First-principles data

- Mg2Pb5S5Se2 (Cm, monoclinic), neutral selenium-site vacancy (next to 6 Mg), 42-atom supercell, elemental reference states: PET-OMat-S (machine-learned potential) defect formation energy 2.25 eV
- TaTi2O6 (P4_2/mnm, tetragonal): r²SCAN+D3(BJ)-ATM theoretical energy gap 0.00 eV
- Zr5Ti4Ir4 (I4/m, tetragonal), (101) surface, 11.9 Å thick: HSE density of electronic states g(E) within roughly 0.2 eV on either side of the Fermi level 0.658 states/eV per atom
- Cs2Cd2SPo2 (C2/m, monoclinic), neutral native cadmium interstitial, calculated in a cell of 28 atoms: DD-RSH-CAM theoretical largest energy gap near the Fermi level 1.213 eV, theoretical energy gap between occupied and unoccupied states 1.213 eV
- FeAlGe (P4/nmm, tetragonal), (001) surface, 21.9 Å thick: mTASK density of electronic states g(E) within roughly 0.2 eV on either side of the Fermi level 0.475 states/eV per atom
- BaRuP (P4/nmm, tetragonal), (101) surface, 3.7 Å thick: r²SCAN+SOC work function 3.52 eV
- In2Au2Sn (P2_1/m, monoclinic), (010) surface, 9.4 Å thick: r²SCAN+SOC (remark: doubtful: it includes the strain energy of another functional's geometry) surface formation energy 0.70 J m-2
- RbCrSe2 (P-3m1, trigonal), (11-20) surface, 7.6 Å thick: r²SCAN maximum local spin moment 3.281 Bohr magnetons
- YSc2WHf3N8 (C2/m, monoclinic): r²SCAN atomic volume 12.3 Å^3/atom
- RuN2 (Pnnm, orthorhombic), (100) surface, 8.1 Å thick: r²SCAN (remark: doubtful: it includes the strain energy of another functional's geometry) surface formation energy 2.54 J m-2
- Mg2AgInS4 (Cm, monoclinic): GGA-PBEsol electron effective mass 0.17 m_0
- Pt2NiCu4 (C2/m, monoclinic): PBEsol+DMFT maximum long-time d-shell magnetic moment in the paramagnetic phase 0.381 Bohr magnetons, maximum short-time (τ = 0) d-shell moment 1.046 Bohr magnetons, quasi-particle mass in units of the bare band mass 1.720